Calculated properties

formula, symmetry, case, method, remark, result
Mg3HgS4, #65, applied [100]–[010] shear of +3.6%, GGA-PBEsol, without LO-TO splitting, highest zone-center phonon frequency 320 cm⁻¹
rocksalt GaTe, #225, -, BEEF-vdW, -, density of states within about 0.2 eV of the Fermi level 0.465 states/eV per atom; mean Fermi velocity 9.924 10⁵ m/s
LiBaSF, #129, -, r²SCAN, -, computed band gap 4.1 eV
RbYS2, #164, -, LDA, -, computed smallest direct gap 2.463 eV
Au6LiAg, #65, -, WC, doubtful: it includes the strain energy of another functional's geometry, energy of mixing from Au3Ag and Au3Li in the I4/mmm structure 3.355 meV/atom
InAlPAs, #25, (001)-plane biaxial strain: +3%, GGA-PBEsol, -, "energy relative to the unstrained cell 12.18 meV/atom; mean in-plane stress, positive in tension 2.651 GPa"
MgCdVO4, #8, -, optB86b-vdW+U, -, net magnetic moment 0.1 μB per atom
Ti3InN, #47, -, WC, -, volume 15 Å³ per atom